{"compound": "Bi3W2AsO12", "space_group": "P1", "method": "AMSET without the carriers' screening of phonons (r²SCAN's bands fitted to HSE06's, with spin-orbit coupling)", "n-type carrier mobility at 900 K computed with AMSET [cm2/V·s]": 1, "(S²σ)_max (n-type, T = 900 K, AMSET) [μW/(cm K²)]": 2.6, "Seebeck coefficient calculated with AMSET at 900 K and an electron concentration of 10¹⁹ cm⁻³ [μV K⁻¹]": -460, "peak n-type ZT at 900 K with an assumed lattice thermal conductivity": 0.18, "AMSET-calculated n-type mobility at 900 K along the axis with the second-highest mobility [cm2/V·s]": 2, "intrinsic electron–polar-phonon scattering rate at 900 K [per ps]": 952.3}
{"compound": "calcium aluminum arsenide Ca3AlAs3", "space_group": "Pnma", "method": "HSE06", "calculated min. direct gap [eV]": 1.35}